Sr2Zn3InAl4 (P-4m2, tetragonal) | HISS | D(E) averaged from about 0.4 eV below to about 0.4 eV above E_F 0.267 states/eV per atom
CuBi3O6 (P2/m, monoclinic), neutral Li in an interstitial position, relative to the pure elements, supercell of 40 atoms | MS0 (remark: doubtful: it includes the strain energy of another functional's geometry) | energy of formation -1.5 eV
(100) Cd4ZnS4Te surface (Imm2, orthorhombic), slab thickness = 8.3 Å | TM | ionization potential (IP) 5.2 eV
zinc titanium nitride (ZnTiN2) (I-42d, tetragonal) | HSE06 hybrid DFT | calculated widest gap in the density of states around E_F 2.787 eV | calculated highest occupied to lowest unoccupied eigenvalue gap 2.787 eV
MgZn7S5Se3 (P3m1, trigonal), Te substituting for S (site 5 of 5), site fraction 1/15 | r2SCAN+rVV10 (remark: doubtful: it includes the strain energy of another functional's geometry) | substitution energy 1.2 eV
FeCoNi, (001)-cut slab, approximately 11 Å thick, indexed in the ordered unit cell, with Al on the outermost Fe sites | HSE06 hybrid DFT | spin polarization near the Fermi level -12.58 % | maximum local spin moment 3.180 Bohr magnetons
Sr2HfAlO6 (Fm-3m, cubic), neutral Hf vacancy, relative to the pure elements, supercell of 40 atoms | r2SCAN+D3(BJ)+SOC | energy of formation 18.6 eV
(010) CuNi3Sn2Sb surface (Cm, monoclinic), slab thickness = 6.0 Å | BEEF-vdW (remark: doubtful: it includes the strain energy of another functional's geometry) | surface energy σ 1.1 J m-2
(110) AuCu2 surface (I4/mmm, tetragonal), slab thickness = 6.5 Å | r2SCAN+SOC (remark: doubtful: it includes the strain energy of another functional's geometry) | surface energy σ 1.2 J m-2
Ca2PtZn3Ga4 (P-4m2, tetragonal), neutral Ga-on-Ca antisite defect, relative to the pure elements, supercell of 30 atoms | HSE06 hybrid DFT (remark: doubtful: it includes the strain energy of another functional's geometry) | energy of formation 2.5 eV
strontium hexafluorotitanate (SrTiF6) (R-3m, rhombohedral) | GGA-PBEsol (remark: without LO-TO splitting) | highest optical phonon frequency at Γ 619 cm-1
AuAlClBr3, S substituting for Br (site 2 of 3) in a sheet, site fraction 1/18 | r2SCAN meta-GGA | unit-cell parameter a 6.407 Å | unit-cell parameter b 6.884 Å | thickness d from the bottommost to the topmost atom 3.912 Å | average nearest-neighbor distance at the 2-coordinate dopant site 2.243 Å | relative change in area per atom -1.044 %
Pd2Al (I4/mmm), (100) surface, 13.2 Å film | r2SCAN meta-GGA | work function Φ 4.3 eV
(010) Na2AuCoO4 surface (Amm2, orthorhombic), slab thickness = 9.0 Å | r2SCAN meta-GGA (remark: not the ground state) | electron affinity χ 4.0 eV
ZrFeCoGa (F-43m) | GGA-PBEsol | unit-cell parameter a 5.959 Å
Au6AgIn3 (P21/m, monoclinic) | BEEF-vdW | D(E) averaged from about 0.4 eV below to about 0.4 eV above E_F 0.311 states/eV per atom
Y4Co3Zn (Pmm2, orthorhombic), neutral Y vacancy (next to 5 Co and 2 Zn), 32-atom supercell | r2SCAN meta-GGA | D(E) averaged from about 0.4 eV below to about 0.4 eV above E_F 0.835 states/eV per atom | spin polarization near the Fermi level -26.33 % | net μ_spin per cell 6.95 Bohr magnetons | maximum local spin moment 1.569 Bohr magnetons
L12 TiPd3 (Pm-3m), W substituting for Ti, 1 in 8 | r2SCAN meta-GGA | unit-cell parameter a 3.896 Å | average nearest-neighbor distance at the 12-coordinate dopant site 2.745 Å | relative change in mean atomic volume 0.212 %
magnesium boron nitride (Mg3BN3) (P4/mmm, tetragonal) | HSE06 hybrid DFT | calculated widest gap in the density of states around E_F 1.191 eV | calculated highest occupied to lowest unoccupied eigenvalue gap 1.191 eV
SnPtO4 (Cmmm), (100) surface, 6.5 Å film | HSE06 hybrid DFT | ionization potential (IP) 7.7 eV
Mn2Cr3AlSe8 (R-3m, rhombohedral), I substituting for Se (next to 3 Cr and 1 Mn), site fraction 1/16 | AK13 | calculated widest gap in the density of states around E_F 0.523 eV | calculated highest occupied to lowest unoccupied eigenvalue gap 0.000 eV
(100) Rh4Co5 surface (I4/mmm, tetragonal), slab thickness = 7.7 Å | GGA-PBEsol | nearest-neighbor distance averaged over all atoms 2.419 Å | separation of the film's two opposite outermost atomic planes 6.442 Å | smallest interatomic separation 2.338 Å
Sr3Fe2SnO9 (P-3, trigonal) | N12 | D(E) averaged from about 0.4 eV below to about 0.4 eV above E_F 0.319 states/eV per atom | spin polarization near the Fermi level -28.82 % | maximum local spin moment 2.686 Bohr magnetons
Sc4ZrCu (P4/mmm, tetragonal), neutral Sc vacancy (12-fold site), relative to the pure elements, supercell of 24 atoms | r2SCAN+rVV10 | energy of formation 2.3 eV